Simulation summary

Formula	Space group	Case	Functional	Remark	Result
BaV2TeO8	P21/c	F on O's site, site 4e at 0.37 0.54 0.95	r²SCAN with HSE06 band edges	further charges may be stable	classical barrier for nonradiative hole capture in charge state 0 0.29 eV
h-boron nitride	-	nitrogen antisite on the boron site	r²SCAN+rVV10 with HSE06 band edges	further charges may be stable; The perfect crystal gains by a distortion that a defect or a carrier set off in another calculation, so it is probably unstable at 0 K, and these numbers are for the undistorted form	classical barrier for nonradiative electron capture in the +1 charge state 1.02 eV
Nb₂O₅ (diniobium pentoxide)	P1, #1	chlorine on the oxygen site, 1a (0.62, 0.4, 0.85)	r²SCAN with HSE06 band edges	further charges may be stable	classical barrier for nonradiative hole capture in charge state 0 2.14 eV
ilmenite-type LiNbO3	R-3	O vacancy	r²SCAN with HSE06 band edges	further charges may be stable	classical barrier for nonradiative hole capture in charge state +1 1.21 eV; PL peak position for radiative hole capture by the +1 charge state 2.64 eV
β-silver vanadium trioxide	Cm, #8	chlorine on the oxygen site, 2a (0.43, 0, 0.85)	r²SCAN with HSE06 band edges	further charges may be stable	classical barrier for nonradiative hole capture in charge state 0 0.55 eV
Ba(N3)2	P21/m	S on N's site, site 2e at 0.78 0.25 0.58	r²SCAN with HSE06 band edges	further charges may be stable	classical barrier for nonradiative hole capture in charge state -1 0.69 eV
ordered Mg₀.₅Cd₀.₅O	R3m, #160	nickel on the magnesium site	r²SCAN with HSE06 band edges	further charges may be stable	classical barrier for nonradiative hole capture in charge state 0 0.18 eV; PL peak position for radiative hole capture by the 0 charge state 0.71 eV
hexagonal antiperovskite Ba₃SbN	-	carbon on the antimony site	r²SCAN+rVV10 with HSE06 band edges	-	classical barrier for nonradiative hole capture in charge state -1 0.29 eV; PL peak position for radiative hole capture by the -1 charge state 0.63 eV
Ba₂ZnN₂	I4/mmm, #139	carbon on the nitrogen site	r²SCAN with HSE06 band edges	-	classical barrier for nonradiative hole capture in charge state -1 0.24 eV
tetragonal scheelite bismuth vanadium tetraoxide	I4₁/a, #88	bismuth antisite on the vanadium site	r²SCAN with HSE06 band edges	further charges may be stable	classical barrier for nonradiative hole capture in charge state -1 0.34 eV
LaAgOTe	P4/nmm	V on La's site	r²SCAN with HSE06 band edges	further charges may be stable	classical barrier for nonradiative electron capture in the 0 charge state 0.09 eV
SrBi₂O₄	C2/m, #12	oxygen self-interstitial	r²SCAN+rVV10 with HSE06 band edges	-	classical barrier for nonradiative hole capture in charge state -1 0.39 eV; PL peak position for radiative hole capture by the -1 charge state 1.18 eV
polar orthorhombic hafnium(IV) oxide	Pca2₁, #29	iron on the hafnium site	r²SCAN with HSE06 band edges	-	classical barrier for nonradiative hole capture in charge state -2 2.39 eV
Bi4V2O11	P-1	interstitial V	r²SCAN with HSE06 band edges	further charges may be stable	classical barrier for nonradiative hole capture in charge state +4 0.84 eV
β-Ge3N4	P63/m	S on N's site, site 6h at 0.33 0.3 0.25	r²SCAN with HSE06 band edges	further charges may be stable	classical barrier for nonradiative hole capture in charge state 0 0.48 eV; PL peak position for radiative hole capture by the 0 charge state 1.82 eV
Rh2O3(II)-type diindium trioxide	-	vanadium on the indium site	r²SCAN with HSE06 band edges	further charges may be stable	classical barrier for nonradiative hole capture in charge state +1 0.55 eV
Bi2MgO4	C2/m	Ni on Mg's site	r²SCAN with HSE06 band edges	-	classical barrier for nonradiative electron capture in the +1 charge state 0.18 eV
tetragonal BaTiO3	P4mm	Zr on Ba's site	DD-RSH-CAM	further charges may be stable; By its imaginary polar vibration the perfect crystal would distort at 0 K, and these numbers are for the undistorted form	classical barrier for nonradiative hole capture in charge state +1 1.09 eV
orthorhombic divanadium pentoxide	Pmmn, #59	titanium on the vanadium site	r²SCAN+rVV10 with HSE06 band edges	-	classical barrier for nonradiative electron capture in the 0 charge state 0.14 eV
In₆WO₁₂	R3̄, #148	tungsten antisite on the indium site	r²SCAN with HSE06 band edges	further charges may be stable	classical barrier for nonradiative hole capture in charge state +2 1.22 eV
YAG (Y3Al5O12)	Ia-3d	Ti on Al's site, site 16a at 0 0 0	DD-RSH-CAM	-	classical barrier for nonradiative hole capture in charge state 0 2.57 eV
TiSn₉O₂₀	C2/m, #12	niobium on the titanium site	r²SCAN with HSE06 band edges	further charges may be stable; Its formation energy is below zero at every Fermi level, so either the crystal takes up this defect in bulk, or a competing phase that would limit it isn't listed	classical barrier for nonradiative hole capture in charge state 0 1.48 eV
In₂SnO₅	Cmcm, #63	iron on the tin site	r²SCAN with HSE06 band edges	further charges may be stable	classical barrier for nonradiative electron capture in the +1 charge state 0.14 eV
KNd(SO4)2·H2O	P21/c	interstitial K	r²SCAN with HSE06 band edges	further charges may be stable	classical barrier for nonradiative hole capture in charge state 0 0.15 eV